the insertion of SiHCl into H3Si-SiH2Cl was studied in MP2 (Psi4), where its insertion barrier height equals 2.59 kJ/mol.

the insertion of GeH2 into H3Ge-NH2 was studied in CCSD(T) at the basis limit, where its insertion barrier height equals -7.59 kJ/mol and its E(products) − E(reactants) equals -175.28 kJ/mol.

Within CCSD(T) at the basis limit, the insertion of AlH into H3CH2Si-OH is found to have an insertion barrier height of 17.74 kJ/mol and an E(products) − E(reactants) of -153.85 kJ/mol.

Within CCSD(T) at the basis limit, the insertion of AlF into H3C-SiH3 is found to have an insertion barrier height of 189.40 kJ/mol, an E(products) − E(reactants) of -58.38 kJ/mol and a S–T gap of the attacking species of 321.59 kJ/mol.